{"formula": "CsBi2", "sg": "Fd-3m", "xc": "PBE", "remark": "doubtful: it includes the strain energy of another functional's geometry", "ΔHf [eV/atom]": -0.3}
{"formula": "ordered Na0.5Li0.5AuGe", "sg": "Imm2", "xc": "PBE+D3", "remark": "doubtful: it includes the strain energy of another functional's geometry", "ΔHf [eV/atom]": -0.3}
{"formula": "AlN", "case": "sheet", "xc": "r2SCAN", "ΔHf [eV/atom]": -1.0}
{"formula": "indium gallium aluminum arsenide InGaAlAs3", "sg": "P3m1", "xc": "PET-MAD-S 1.6+D3(BJ) (machine-learned potential)", "ΔHf [eV/atom]": -0.4}
{"formula": "TiMoN2", "sg": "P-6m2", "xc": "PET-OMAD-S (machine-learned potential)", "ΔHf [eV/atom]": -1.2}
{"formula": "Ru5Ni3Ag2 intermetallic", "sg": "Cmmm", "xc": "RPBE", "remark": "doubtful: it includes the strain energy of another functional's geometry", "ΔHf [eV/atom]": 0.4}
{"formula": "CdLi2SiS4", "sg": "I-4", "xc": "r2SCAN", "ΔHf [eV/atom]": -1.2}
{"formula": "titanium hafnium tungsten silicide Ti3Hf2W3Si8", "sg": "Pmm2", "xc": "PBE", "ΔHf [eV/atom]": -0.3}
{"formula": "ordered Ta0.5Nb0.5C", "sg": "C2/c", "xc": "PBEsol", "ΔHf [eV/atom]": -0.7}
{"formula": "ordered BaTe0.75Se0.25", "sg": "Pm-3m", "xc": "MACE-MPA-0 (machine-learned potential)", "ΔHf [eV/atom]": -1.8}
{"formula": "V2O2Te", "sg": "I41md", "xc": "PBEsol", "ΔHf [eV/atom]": -1.4}
{"formula": "CrCo2NiB4", "sg": "Pm", "xc": "MACE-MPA-0 (machine-learned potential)", "ΔHf [eV/atom]": -0.3}